* B4 La1 Ni1 (space group #139): r2SCAN formation enthalpy -0.56 eV per atom
* Al5 Ga7 (space group #12): r2SCAN imaginary dielectric function ε2 (interband only) at 0.5 eV 334, imaginary dielectric function ε2 (interband only) at 0.75 eV 177, imaginary dielectric function ε2 (interband only) at 1 eV 91, imaginary dielectric function ε2 (interband only) at 1.25 eV 50, imaginary dielectric function ε2 (interband only) at 1.5 eV 29, imaginary dielectric function ε2 (interband only) at 2 eV 12
* Al7 La2 Pd1 (space group #115): r2SCAN principal EFG component Vzz at the La site 3.28 ×10²¹ V/m², asymmetry parameter η of the La EFG tensor 0.87, modulus of the lanthanum nuclear quadrupole coupling e²Qq/h 16.3 MHz, max. NQR freq. (La) 3.21 MHz, principal EFG component Vzz at the Pd site -3.11 ×10²¹ V/m², asymmetry parameter η of the Pd EFG tensor 0.00
* CsKAu2Te2 (space group P-3m1): r2SCAN+rVV10 R(450 nm) 27 %, R(550 nm) 23 %, R(633 nm) 23 %, R(650 nm) 23 %